* NbSeTe (R3m), sheet, 2 layers: LDA density of states N(E) averaged over approximately EF ± 0.2 eV 1.006 states/eV per atom
* HfNiGa (P-62m): PET-OMat-S (machine-learned potential) cell volume per atom 15.5 Å3/atom
* MgB2F8 (C2/m, No. 12), 2D slab, 2-layer: HSE06+D3 (remark: doubtful) cleavage energy Ecl 0.25 J/m2
* BaZnGa (P6_3/mmc, No. 194), (11-20) face, slab thickness = 4.4 Å: r²SCAN+SOC calculated electronic band gap 0.00 eV
* MgCoB (P4/nmm), (101) surface, 11.9 Å film: MS0 (remark: doubtful: it includes the strain energy of another functional's geometry) surface energy γ 2.16 J/m2
* Ba3Ag8 (Immm, No. 71): HSE06 density of states N(E) averaged over approximately EF ± 0.4 eV 0.332 states/eV per atom
* In2Al4P5Sb (P3m1, No. 156), neutral Al self-interstitial, periodic cell with 36 atoms: LDA (remark: doubtful) M_tot per cell 0.311 μ_B, maximum local spin moment 0.039 μ_B
* Sb2SeTe2 (C2/m, No. 12), 2D slab, 1-layer: HSE06 E_vac − E_CBM 4.50 eV
* FePtPdNi (I-4m2, No. 119), (100) face, slab thickness = 3.8 Å: r2SCAN magnetic moment 1.24 μB per atom
* AuSnBi (F-43m): r2SCAN unit cell dimension a 6.883 Å, density 10.69 g/cm3, mean distance to the closest neighbouring atom 2.981 Å, shortest interatomic distance 2.981 Å
* Sc2AlSi2 (P4/mbm, No. 127), Cd at the Al position, 1 of 6 replaced: HSE12 density of states N(E) averaged over approximately EF ± 0.4 eV 0.240 states/eV per atom
* TiSiO4 (P-421m), (100) surface, 10.9 Å film: r2SCAN E_vac − E_CBM 5.70 eV
* Y6Al2N (Fm-3m, No. 225): PBEsol cell volume per atom 23.7 Å3/atom
* L12 Ni3Ge (Pm-3m), (311) surface, 5.3 Å film: PBEsol density of states N(E) averaged over approximately EF ± 0.2 eV 1.038 states/eV per atom
* SrLaAuSTe2 (Cmcm, No. 63), (010) face, slab thickness = 21.6 Å: HISS+SOC calculated electronic band gap 1.41 eV
* UIr2Ge2 (P4/nmm, No. 129): HISS (remark: not the ground state) magnetic moment 0.47 μB per atom